At the GLLB-SC level, TiSiC2 [No. 156] (remark: doubtful) shows an electron effective mass m* of 0.35 m0.
At the DFT (PBE) level, dolomite CaMgC2O6 [No. 148] shows an electron effective mass m* of 1.96 m0.
According to PBEsol+D3, cristobalite-type boron phosphate [No. 82] (+3% biaxial strain parallel to (100), zero out-of-plane strain) has an electron effective mass m* of 1.23 m0.
At the WC level, BeZnS2 [No. 156] (+1% axial strain in the [0001] direction) shows an electron effective mass m* of 0.47 m0.